PbZn3S3Te in R3m, no. 160 / HSE / calculated smallest direct gap 1.962 eV
SnGeSSe3 in P21/m, no. 11, +4.5% biaxial strain in the (100) plane / mBJ / calculated smallest direct gap 0.918 eV
Pb4Sn3Te7 in R3m, no. 160, -3.6% biaxial strain in the (0001) plane, other dimensions held / HSE / calculated smallest direct gap 0.450 eV
hexabromodisilane in R-3, no. 148 / HSE06+D3 / calculated smallest direct gap 5.363 eV